## MgLa2Y [I-4m2, no. 119], neutral point defect O_i, vs. pure elements, 36 atoms/cell
DFT (r2SCAN) results
E_f: -5.89 eV

## Ti2PtAl3 [Imma, no. 74], neutral point defect O_i, vs. pure elements, 24 atoms/cell
WC results
remark: doubtful: it includes the strain energy of another functional's geometry
E_f: -2.73 eV

## Ti3Pd4Al [Pmma], neutral Ti-on-Al antisite, 32-atom cell, from the pure elements
DFT (PBEsol) results
E_f: 0.48 eV

## WTiSiGe3 [C2, no. 5], neutral point defect Si_Ge (next to 7 Ge, 2 Si, 2 Ti and 3 W), vs. pure elements, 36 atoms/cell
PET-OMat-S (machine-learned potential) results
E_f: -0.37 eV

## SrZnSbF [P4/nmm, no. 129], neutral point defect V_Sr, vs. pure elements, 32 atoms/cell
r2SCAN+D3(BJ)-ATM results
remark: doubtful
E_f: 4.15 eV

## CuSbF6 [Fm-3m, no. 225], neutral point defect Cu_Sb, vs. pure elements, 32 atoms/cell
DFT (PBEsol) results
remark: doubtful
E_f: 4.66 eV

## K4AuCuAs2 [C2/m, no. 12], neutral point defect V_Cu, vs. pure elements, 32 atoms/cell
r2SCAN+SOC results
remark: doubtful: it includes the strain energy of another functional's geometry
E_f: 0.94 eV

## Sr2Au6AgZn [C2/m, no. 12], neutral point defect V_Au (site 2 of 2), vs. pure elements, 30 atoms/cell
r2SCAN+D3(BJ) results
E_f: 1.04 eV